{"formula": "α-quartz GeO2", "case": "biaxial ε∥ = -3%, (0001) plane", "xc": "r2SCAN meta-GGA", "E_strained − E_unstrained [meV per atom]": 6.032, "mean biaxial stress (tension positive) [GPa]": -2.481}